Computed values

LaBiSnS5 in Pbam by r2SCAN+rVV10 → V/N 23.4 Å³/atom
AlGe2N3 in Pca21 by r2SCAN → total magnetic moment per atom 0.00 μB/atom
Mn2(CN2)S2 in C2/m by r2SCAN+rVV10 → maximum local moment m_max 3.32 Bohr magnetons, magnetization 0.00 T, energy of the lowest non-ferromagnetic order relative to the ferromagnetic state -85 meV per magnetic atom
PdIn2SiSe6 in P-1 by r2SCAN+rVV10 → V/N 26.1 Å³/atom
KLaVWO6 in R-3 by HSE06 → total magnetic moment per atom 0.00 μB/atom
VNiSb in Pnma by r2SCAN → ρ_calc 8.08 g/cm^3, decomposition energy ΔE_d (compound minus competing phases) 68 meV/atom, cohesive energy of the solid 4.15 eV/atom, total density of states (TDOS) at E_F 0.39 per eV per atom
TaFeB in P-62m, double counting: fixed, bands: pbesol, kelvin: 600 by PBEsol+DMFT at 600 K with a fixed double counting, paramagnetic → paramagnetic DMFT band gap 0.0 eV, ratio of the DMFT effective mass to the band mass 1.59, electronic specific heat coefficient γ per formula unit from dynamical mean-field theory 6.4 mJ/(mol K²), largest PM-state long-lived site magnetic moment along one axis calculated with DMFT 0.48 Bohr magnetons, largest unscreened (instantaneous) local moment along one axis within DMFT 1.77 Bohr magnetons
BeCN2 in Pnma by HSE06 → theoretical smallest direct gap 3.33 eV
CrHf3N5 in Cm by r2SCAN → maximum local moment m_max 2.33 Bohr magnetons, magnetization 0.00 T, energy of the lowest non-ferromagnetic order relative to the ferromagnetic state -41 meV per magnetic atom
Co3Bi in P-1 by r2SCAN+rVV10 → maximum local moment m_max 1.96 Bohr magnetons, absolute value of the spin polarization at E_F 50 %
Ag2MnSe3S in P1 by r2SCAN+rVV10 → ΔH_f -0.36 eV/atom
LaBiSbO6 in P21/c by r2SCAN+rVV10 → V/N 13.9 Å³/atom